First-principles data

Task: estimate the DFT (r2SCAN) result for NbMnSn4 [P6222].
Answer: quadrupole coupling size (Mn) 51.6 MHz and highest NQR line (Mn) 15.4 MHz

Task: estimate the r2SCAN+rVV10 result for RbLi2TaSe4 [Ama2].
Answer: quadrupole coupling size (Ta) 563 MHz and highest NQR line (Ta) 116 MHz

Q: What does r2SCAN+rVV10 give for RbCrP2Se4S3 [C2]?
A: The quadrupole coupling size (Cr) is 1.52 MHz, the highest NQR line (Cr) is 0.760 MHz, the field gradient Vzz (P) is 3.24 ×10²¹ V/m² and the field gradient's asymmetry (P) is 0.19.

Task: estimate the r2SCAN+rVV10 result for La2CoGaSb [P4/mmm].
Answer: quadrupole coupling size (Co) 152 MHz, highest NQR line (Co) 32.5 MHz, field gradient Vzz (Ga) -26.1 ×10²¹ V/m², field gradient's asymmetry (Ga) 0.00, quadrupole coupling size (Ga) 108 MHz and highest NQR line (Ga) 54.0 MHz